Task: estimate the TASK result for Sn on Zn's site near the interface of amorphous Al2O3 on ZnO(11-20) (d_int = 2.3 Å (in ZnO, from interface #1)) (remark: one site in one model; shallow levels aren't counted).
Answer: lowest-energy charge state with the Fermi level at the ZnO valence band edge 2 e and stable defect charge state at E_F = E_C of ZnO 0.00 e